Computed values

[r2SCAN] Si: the Si(001) surface with 2 Br and 2 Si added, structure 8ee491: energy from the start = -2.52 eV